Calculated properties

aqueous [Ti(NH2OH)(H2O)5]³⁺, octahedral, doublet, ligand bound by 1 O on N, protonated at amine N; ligand, in any protonation state: hydroxylamine / ωB97M-V/SMD//B3LYP-D4 with no outer waters / Wiberg bond order from Ti to the ligand's O on N 0.73 / minimum titanium–water Wiberg bond index 0.34 / maximum Ti–OH₂ Wiberg bond index 0.41